| Crystal | Case | Theory | Remark | Result |
|---|---|---|---|---|
| N at the asymmetric 52.2° grain boundary (3 -4 0)/(2 -11 10) (Σ75) in fcc Ir | lowest-lying configuration found, 3.61 solute atoms nm⁻² | r2SCAN + Landauer transport | this method missed its lab check on pure metals' clean boundaries; the solute changed the boundary's structure | Δγ_GB (specific resistance change from the clean GB) 0.133 fΩ m²; areal resistance 0.720 fΩ m²; electron reflection coefficient R (mean), (3 -4 0) side incidence 59.6 %; electron reflection coefficient R (mean), (2 -11 10) side incidence 59.0 %; Landauer G/A 0.8238 ×10¹⁵ S/m² |
| F at the Σ11 (113) symmetric tilt boundary about [1-10] in fcc Rh | substitutional at Rh site, 2.78 solute atoms/nm² | PBEsol + Landauer transport | the same calculation in r2SCAN missed its lab check on pure metals' clean boundaries | Δγ_GB (specific resistance change from the clean GB) 0.133 fΩ m²; areal resistance 0.334 fΩ m²; mean electron reflection probability 43.9 %; Landauer G/A 1.315 ×10¹⁵ S/m² |
| Cl at the [1-10]-tilt Σ3 (112) coherent twin boundary in body-centered cubic Mo | substitutional at Mo site, 8.22 solute atoms/nm² | r2SCAN + Landauer transport | this method missed its lab check on pure metals' clean boundaries; the solute changed the boundary's structure; may not be converged | Δγ_GB (specific resistance change from the clean GB) 0.397 fΩ m²; areal resistance 1.05 fΩ m²; mean electron reflection probability 55.7 %; Landauer G/A 0.5302 ×10¹⁵ S/m² |
| C11b MoSi2 (112)[1-10] symmetric tilt GB with Ag on Si sites | GB solute coverage = 1.22 atoms nm⁻² | r2SCAN + Landauer transport | this method missed its lab check on pure metals' clean boundaries; may not be converged; sensitive to the cell, as the crystal has few channels | Δγ_GB (specific resistance change from the clean GB) 1.1 fΩ m²; areal resistance 15.9 fΩ m²; mean electron reflection probability 67.4 %; Landauer G/A 0.04230 ×10¹⁵ S/m² |
| Zn-on-Ni substitutional defect at a CsCl-type NiAl Σ5 (310)[001] symmetric tilt CSL boundary | GB solute coverage = 1.29 atoms nm⁻² | PBEsol + Landauer transport | the same calculation in r2SCAN missed its lab check on pure metals' clean boundaries; may not be converged | Δγ_GB (specific resistance change from the clean GB) 0.018 fΩ m²; areal resistance 0.574 fΩ m²; mean electron reflection probability 36.6 %; Landauer G/A 0.6381 ×10¹⁵ S/m² |
| H at the (11-22)[1-100] symmetric tilt grain boundary in hcp Ru | interstitial, 1.06 solute atoms per nm² | PBEsol + Landauer transport | the same calculation in r2SCAN missed its lab check on pure metals' clean boundaries; may not be converged | Δγ_GB (specific resistance change from the clean GB) 0.002 fΩ m²; areal resistance 0.395 fΩ m²; mean electron reflection probability 39.8 %; Landauer G/A 1.006 ×10¹⁵ S/m² |
| Ti at the Σ11 (113) symmetric tilt boundary about [1-10] in fcc Cu | substitutional at Cu site, 1.18 solute atoms/nm² | PBEsol + Landauer transport | the same calculation in r2SCAN missed its lab check on pure metals' clean boundaries; may not be converged | Δγ_GB (specific resistance change from the clean GB) 0.205 fΩ m²; areal resistance 0.270 fΩ m²; mean electron reflection probability 23.5 %; Landauer G/A 0.8702 ×10¹⁵ S/m² |
| Cl substituting for Cu at the (211) twin boundary in θ-CuAl2 | GB solute coverage = 2.71 atoms nm⁻² | PBEsol + Landauer transport | the same calculation in r2SCAN missed its lab check on pure metals' clean boundaries; may include another fault beside the boundary; the solute changed the boundary's structure; may not be converged | Δγ_GB (specific resistance change from the clean GB) 0.119 fΩ m²; areal resistance 0.985 fΩ m²; mean electron reflection probability 49.3 %; Landauer G/A 0.5006 ×10¹⁵ S/m² |